Simulation summary

C<sub>5</sub>Si<sub>3</sub> (space group P3m1), P = 2 GPa by DFT-PBE → density of states within about 0.2 eV of the Fermi energy 0.197 states/eV per atom
AlIn<sub>3</sub>N<sub>2</sub>P<sub>2</sub> (space group Cmm2) by DFT-PBE (remark: doubtful) → density of states within about 0.2 eV of the Fermi energy 0.068 states/eV per atom
HfTiCN (space group P4/mmm) by MS2 → density of states within about 0.2 eV of the Fermi energy 0.269 states/eV per atom, avg. Fermi velocity v<sub>F</sub> 7.275 10⁵ m/s
TiGeSi (space group F222), -0.5% biaxial strain in the (001) plane by DFT-PBE → density of states within about 0.2 eV of the Fermi energy 0.370 states/eV per atom, energy relative to the unstrained structure 0.678 meV/atom, average in-plane stress (tensile positive) -1.309 GPa
TaTiGe<sub>2</sub> (space group Pmm2), +3.6% (001) biaxial strain by PBEsol+SOC → density of states within about 0.2 eV of the Fermi energy 0.515 states/eV per atom, avg. Fermi velocity v<sub>F</sub> 5.399 10⁵ m/s
MoTiGeSi<sub>3</sub> (space group Amm2) by MS2 → density of states within about 0.2 eV of the Fermi energy 0.402 states/eV per atom
BaAl4 (space group I4/mmm) by DFT (r2SCAN) → density of states within about 0.2 eV of the Fermi energy 0.255 states/eV per atom
Heusler AlRu<sub>2</sub>Nb, P = 4.5 GPa by RPBE → density of states within about 0.2 eV of the Fermi energy 0.074 states/eV per atom
PbSnGe<sub>2</sub> (space group P-4m2) by PW91 (remark: doubtful) → density of states within about 0.2 eV of the Fermi energy 0.095 states/eV per atom
TaBaO<sub>3</sub> (space group Pm-3m) by DFT-PBEsol → density of states within about 0.2 eV of the Fermi energy 0.229 states/eV per atom, G<sub>H</sub> 96.67 GPa, Hill-averaged Young's modulus 249.1 GPa, elastic stiffness c11 377.9 GPa, elastic stiffness c12 105.3 GPa, elastic stiffness c44 76.60 GPa
PtNi<sub>3</sub>Si<sub>4</sub> (space group Pm), [100], [010] shear strain component = +2.25% by DFT-PBE → density of states within about 0.2 eV of the Fermi energy 0.307 states/eV per atom, energy relative to the unstrained structure 2.203 meV/atom, shear stress 2.387 GPa
SnPtCuPd (space group F-43m), P = 5 GPa by DFT-PBEsol → density of states within about 0.2 eV of the Fermi energy 0.369 states/eV per atom, avg. Fermi velocity v<sub>F</sub> 9.652 10⁵ m/s
D022 Al<sub>3</sub>Nb by revPBE → density of states within about 0.2 eV of the Fermi energy 0.131 states/eV per atom
WNbSe<sub>2</sub>Te<sub>2</sub> (space group P-6m2), -1.5% strain along [11-20], no Poisson relaxation by rev-vdW-DF2 → density of states within about 0.2 eV of the Fermi energy 0.599 states/eV per atom, energy relative to the unstrained structure 2.546 meV/atom, σ (uniaxial, tension positive) -2.120 GPa
PtTiSiGe (space group Pmc2<sub>1</sub>), +3% (001) biaxial strain by LAK → density of states within about 0.2 eV of the Fermi energy 0.496 states/eV per atom, energy relative to the unstrained structure 15.44 meV/atom, average in-plane stress (tensile positive) 4.923 GPa
TiNbPb<sub>2</sub>O<sub>6</sub> (space group P4/mmm), +3.6% (110) biaxial strain by DFT (LDA) (remark: doubtful: the k-mesh, or the interpolation on it, may be too coarse) → density of states within about 0.2 eV of the Fermi energy 0.243 states/eV per atom
FeMoP<sub>2</sub> (space group P-3m1) by DFT-PBE → density of states within about 0.2 eV of the Fermi energy 0.641 states/eV per atom, avg. Fermi velocity v<sub>F</sub> 2.975 10⁵ m/s
Sn<sub>4</sub>C<sub>3</sub>Ge (space group P3m1), -1.5% (11-20) biaxial strain by DFT (r2SCAN) → density of states within about 0.2 eV of the Fermi energy 0.191 states/eV per atom
NbWMo2 (space group Cmm2) by DFT-PBE → density of states within about 0.2 eV of the Fermi energy 0.484 states/eV per atom, avg. Fermi velocity v<sub>F</sub> 6.854 10⁵ m/s
TaRuBa<sub>2</sub>O<sub>6</sub> (space group Fm-3m) by DFT-PBEsol → density of states within about 0.2 eV of the Fermi energy 0.352 states/eV per atom, DOS spin polarization near E<sub>F</sub> -74.47 %, largest atomic spin magnetic moment 0.733 μB
GaAlNd<sub>2</sub>O<sub>6</sub> (space group R-3), +1.5% (0001) biaxial strain by PW91 → density of states within about 0.2 eV of the Fermi energy 3.123 states/eV per atom, DOS spin polarization near E<sub>F</sub> 100 %, largest atomic spin magnetic moment 3.004 μB
Hf<sub>2</sub>Ge<sub>2</sub>PI (space group P4mm) by DFT (r2SCAN) (remark: doubtful) → density of states within about 0.2 eV of the Fermi energy 0.138 states/eV per atom
CoMnLi<sub>2</sub>P<sub>2</sub> (space group P-4m2), +0.5% (001) biaxial strain by PBE+rVV10L → density of states within about 0.2 eV of the Fermi energy 0.544 states/eV per atom, energy relative to the unstrained structure 0.359 meV/atom, average in-plane stress (tensile positive) 0.899 GPa
Fe<sub>4</sub>SrKAs<sub>4</sub> (space group C2/m), -0.5% [001] uniaxial strain by DFT (LDA) → density of states within about 0.2 eV of the Fermi energy 0.796 states/eV per atom